{"compound": "WMoNbSe6", "space_group": "No. 8", "method": "PET-OMAD-S (machine-learned potential)", "remark": "doubtful: it includes the strain energy of another functional's geometry", "mixing energy relative to NbMo2Se6 and NbW2Se6 in the Cm structure [meV atom⁻¹]": 0.187}